formula, space group, system, method, remark, electronic DOS in a window of about ±0.2 eV centered on the Fermi energy [states/eV per atom]
BaLa2Zn3(110) slab, #123, 5.3 Å slab, HSE06 hybrid DFT, doubtful, 0.885